Computed values

* Ge4SiS6 (Cc): r²SCAN+rVV10 mean Bader charge (Ge) 0.88 e, mean Bader charge (Si) 2.68 e, mean Bader charge (S) -1.04 e
* ordered W0.25Mo0.75Se2 (P-6m2): r²SCAN+rVV10 mean Bader charge (W) 1.17 e, mean Bader charge (Mo) 1.06 e, mean Bader charge (Se) -0.54 e